1. half-Heusler TmPtSb: r²SCAN shifted to the HSE06 gap (remark: 4f levels left out) long-wavelength refractive index 4.06, ε∞ 16.5, index of refraction at 589 nm 4.66, direct absorption onset at α = 1 μm⁻¹ 0.66 eV, computed absorption threshold measured from the band-gap energy 0.05 eV, direct absorption onset at α = 10 μm⁻¹ 1.47 eV